First-principles data

Q: What does HSE06 give for S substituting for O (3-fold site) in Zn2WO4 (C2/c) (1 in 16) (remark: doubtful: it includes the strain energy of another functional's geometry)?
A: The substitution energy is 3.27 eV.

Task: estimate the SG4 result for the P_C defect (site 1 of 2) in monoclinic CN2Nb2V (Pm, no. 6) (1/4 substitution).
Answer: density of states within about 0.4 eV of the Fermi level 0.467 states/eV per atom

Task: estimate the N12 result for the neutral Mn_P defect in triclinic F2MnO8P2V (P-1, no. 2) (28 atoms per supercell).
Answer: calculated widest gap near the Fermi level 0.324 eV and calculated gap between filled and empty levels 0.324 eV

Q: What does PBEsol give for a (11-20)-oriented hexagonal CaGe3V surface (P6_3/mmc, no. 194) (12.3 Å thick layer)?
A: The work function is 4.53 eV.